transition-state theory on r2SCAN+rVV10 predicts that the reaction Ge-Ge + CH3OH → Ge-OCH3 + H-Ge of one molecule with one Ge-Ge bond in amorphous GeSe (at one 2.6 Å bond picked as typical, with the attacked Ge bonded to 3 Se and 1 Ge, and the leaving Ge to 2 Se and 1 Ge at angles of 94° and 103° to the bond) (remark: not checked against measurements; a learned potential made the glass; the attacked bond doesn't fully break; no tunnelling or back reaction) has a base-10 logarithm of the ZPE-inclusive rate prefactor in s⁻¹ at 900 °C of 12.7.
r2SCAN meta-GGA predicts that a Ga atom (bonded to 6 O; to 5 O without the defect; 3.91 Å from the defect) at an O vacancy (charge +2; the missing O was bonded to 4 Zn; nearest metals Zn at 2.3 Å, Zn at 2.5 Å, Zn at 2.7 Å, Zn at 2.7 Å and Ga at 3.3 Å) in amorphous Ga-Zn oxide (Ga:Zn = 1:1) (remark: not checked against measurements; a learned potential made the glass; without the cell's charged background, about 0.2 eV higher per unit of positive charge; with the core hole its sign may differ) has an initial-state chemical shift of the Ga 1s binding energy from its mean in the defect-free film of 0.44 eV and an initial-state gallium 1s core-electron binding energy minus that of the same atom without the defect of 0.28 eV.